Simulation summary

- Ga4OSe5 (P3m1, #156): Meep, on r2SCAN with the gap of HSE06 wire-grid PER at 248 nm 50.6 dB, wire-grid transmittance T at λ = 248 nm 41 %